LDA predicts that VWCN (space group P3m1) (+1.6% uniaxial strain along [11-20]) has a mean density of states in a window of roughly ±0.2 eV centred on E<sub>F</sub> of 0.240 states/eV per atom and an avg. Fermi velocity v<sub>F</sub> of 2.658 10⁵ m/s.

LDA predicts that CdAuNi<sub>2</sub> (space group P4/mmm, #123) has a mean density of states in a window of roughly ±0.2 eV centred on E<sub>F</sub> of 0.723 states/eV per atom and an avg. Fermi velocity v<sub>F</sub> of 3.526 10⁵ m/s.

WC predicts that PtCoSi<sub>4</sub> (space group P4/mmm, #123) (at 3 GPa) has a mean density of states in a window of roughly ±0.2 eV centred on E<sub>F</sub> of 0.207 states/eV per atom.

HISS predicts that SrNd<sub>3</sub>N (space group Pm-3m, #221) (remark: doubtful: the cells may be in different spin or electronic states, so their differences needn't come from the stated change) has a mean density of states in a window of roughly ±0.2 eV centred on E<sub>F</sub> of 0.551 states/eV per atom, a spin polarization P close to the Fermi level of 19.36 % and a largest on-site spin moment of 3.129 Bohr magnetons.

HSE06 gives SrNiCu2 (space group R3m) a mean density of states in a window of roughly ±0.2 eV centred on E<sub>F</sub> of 0.344 states/eV per atom and an avg. Fermi velocity v<sub>F</sub> of 7.088 10⁵ m/s.

r2SCAN+SOC predicts that Ga<sub>3</sub>La<sub>2</sub>Sr (space group P4/mmm, #123) has a mean density of states in a window of roughly ±0.2 eV centred on E<sub>F</sub> of 0.572 states/eV per atom.

PBEsol gives ordered Rb<sub>0.5</sub>Cs<sub>0.5</sub>O<sub>3</sub> (space group Cmmm, #65) a mean density of states in a window of roughly ±0.2 eV centred on E<sub>F</sub> of 1.474 states/eV per atom.

r²SCAN gives AlPtSc (space group P-62m, #189) a mean density of states in a window of roughly ±0.2 eV centred on E<sub>F</sub> of 0.663 states/eV per atom.

AM05 predicts that ZnAgIn<sub>2</sub>Ba (space group I4mm, #107) has a mean density of states in a window of roughly ±0.2 eV centred on E<sub>F</sub> of 0.532 states/eV per atom.

HSE06 gives W4Ni3 (space group P6/mmm) (on the lattice of Ta4Ni3) a mean density of states in a window of roughly ±0.2 eV centred on E<sub>F</sub> of 0.863 states/eV per atom.

mBEEF predicts that Ni<sub>2</sub>KSe<sub>2</sub> (space group I4/mmm, #139) has a mean density of states in a window of roughly ±0.2 eV centred on E<sub>F</sub> of 1.138 states/eV per atom.

LDA gives CuMn2SnO6 (space group R3) a mean density of states in a window of roughly ±0.2 eV centred on E<sub>F</sub> of 0.417 states/eV per atom, a spin polarization P close to the Fermi level of 90.01 % and a largest on-site spin moment of 3.537 Bohr magnetons.

PBEsol predicts that Ni<sub>3</sub>Ge (space group P6<sub>3</sub>/mmc, #194) (+2.4% uniaxial strain along [1-100]) has a mean density of states in a window of roughly ±0.2 eV centred on E<sub>F</sub> of 0.663 states/eV per atom, an E<sub>strained</sub> − E<sub>unstrained</sub> of 4.523 meV per atom and a longitudinal stress in uniaxial tension (+) or compression (−) of 5.456 GPa.

HSE06 gives Pb<sub>3</sub>Pt<sub>5</sub> (space group Cmmm, #65) a mean density of states in a window of roughly ±0.2 eV centred on E<sub>F</sub> of 0.364 states/eV per atom.

HSE06 gives Zn4SnSe5 (space group I4/mmm) a mean density of states in a window of roughly ±0.2 eV centred on E<sub>F</sub> of 0.168 states/eV per atom.

LDA (VWN) predicts that AgMg<sub>2</sub>BaSi (space group I4mm, #107) has a mean density of states in a window of roughly ±0.2 eV centred on E<sub>F</sub> of 0.445 states/eV per atom.

LDA (VWN) predicts that TaW<sub>2</sub>Si<sub>6</sub> (space group Fmmm, #69) has a mean density of states in a window of roughly ±0.2 eV centred on E<sub>F</sub> of 0.265 states/eV per atom.

r²SCAN predicts that Sb<sub>3</sub>GaP<sub>4</sub> (space group P3m1, #156) (on the lattice of In3GaP4) has a mean density of states in a window of roughly ±0.2 eV centred on E<sub>F</sub> of 0.361 states/eV per atom.

r²SCAN gives VTi<sub>3</sub>CN<sub>3</sub> (space group R3m, #160) a mean density of states in a window of roughly ±0.2 eV centred on E<sub>F</sub> of 0.414 states/eV per atom.

LAK gives ZrGa2 (space group Cmcm) a mean density of states in a window of roughly ±0.2 eV centred on E<sub>F</sub> of 0.514 states/eV per atom.

HSE06 gives VO (space group P4/nmm, #129) (+2.25% shear strain between [100] and [001]) a mean density of states in a window of roughly ±0.2 eV centred on E<sub>F</sub> of 0.420 states/eV per atom, an avg. Fermi velocity v<sub>F</sub> of 4.034 10⁵ m/s, an E<sub>strained</sub> − E<sub>unstrained</sub> of -8.997 meV per atom and a shear stress σ<sub>s</sub> of -7.098 GPa.

r²SCAN gives BiCdP (space group C2, #5) a mean density of states in a window of roughly ±0.2 eV centred on E<sub>F</sub> of 0.026 states/eV per atom.

rSCAN predicts that PtTe<sub>2</sub> (space group P-3m1, #164) has a mean density of states in a window of roughly ±0.2 eV centred on E<sub>F</sub> of 0.386 states/eV per atom and an avg. Fermi velocity v<sub>F</sub> of 5.153 10⁵ m/s.

r2SCAN+SOC predicts that CrGe2 (space group I4/mmm) (on the lattice of CrSi2) has a mean density of states in a window of roughly ±0.2 eV centred on E<sub>F</sub> of 0.108 states/eV per atom.